Computed values

formula, space group, functional, lightness (L*), a* value, colour coordinate b*, chroma (C*_ab)
AlZn4Mg, "F-43m, no. 216", DFT-r2SCAN, 95, 0.00, 2, 2
RuMoTi2, "P4/mmm, no. 123", DFT-r2SCAN, 80, -1, 2, 2
RhNiNbTa, "P4mm, no. 99", DFT-r2SCAN, 80, -2, -1, 2
Al2La3Ba, "Pmc21, no. 26", DFT-r2SCAN, 82, -1, 0.00, 1
fluorite AmO2, -, DFT-r2SCAN, 32, 13, -12, 18
Ti2CoIr2AuAl2, P-4m2, DFT-r2SCAN, 72, 3, -4, 5
Sc3AgAu2, P4/mmm, DFT-r2SCAN, 64, 17, 2, 17
Ni5SbAs, P4/mmm, DFT-r2SCAN, 78, -1, 10, 10
Chevrel-phase Mo6TbS8, -, DFT-r2SCAN, 73, -1, 5, 5
Pt3LiB, "P-62m, no. 189", DFT-r2SCAN, 79, 2, -1, 2
TiRu2Si, "P4/mmm, no. 123", DFT-r2SCAN, 77, 0.00, -2, 2
NiBaSi, "Pnma, no. 62", DFT-r2SCAN, 71, 0.00, 7, 7
InCu5Sc6, "Cmmm, no. 65", DFT-r2SCAN, 69, 4, 3, 5
Ba2Pd3SnSb4, P-4m2, r²SCAN+rVV10, 74, 1, 3, 3
In2Ag2Mg, "Pmmn, no. 59", DFT-r2SCAN, 86, -1, -4, 5
Mg17Ca2, "R-3m, no. 166", DFT-r2SCAN, 94, -1, 0.00, 1
AlInNi2Co2Mn2, "P-4m2, no. 115", DFT-r2SCAN, 77, -2, 11, 11
Mg14GaSn, P4/mmm, DFT-r2SCAN, 94, 0.00, 0.00, 0.00
Rh5MgY4, "P4/mmm, no. 123", DFT-r2SCAN, 75, 2, 18, 18
TaHfBa2S6, "R-3m, no. 166", DFT-r2SCAN, 63, -5, 1, 5
Sn2Sr2As2P, "C2/m, no. 12", r²SCAN+rVV10, 67, 0.00, -3, 3
SnAuBaGe2, "I4mm, no. 107", DFT-r2SCAN, 78, 3, 0.00, 3
Ag8Pd3, "C2/m, no. 12", DFT-r2SCAN, 80, 1, 6, 6
Mn2RuGe, F-43m, DFT-r2SCAN, 77, 1, 2, 2
Pt3Si, "P21/m, no. 11", DFT-r2SCAN, 79, 1, 6, 6
In5Rh2La4, "P2/m, no. 10", DFT-r2SCAN, 79, 1, 5, 5
In5Ir2La, "Immm, no. 71", DFT-r2SCAN, 77, -1, 4, 4
Al7Au4Sc3, "C2/m, no. 12", DFT-r2SCAN, 79, 1, 4, 4
MgZrSb2, P-3m1, r²SCAN+rVV10, 68, 2, 0.00, 2
epsilon-NbN, P63/mmc, DFT-r2SCAN, 76, -5, 6, 8
Ba2Au4Ga3Ge, P-4m2, DFT-r2SCAN, 85, -1, 3, 3
Sc2RhPt3Si4, P-4m2, DFT-r2SCAN, 74, -1, 1, 1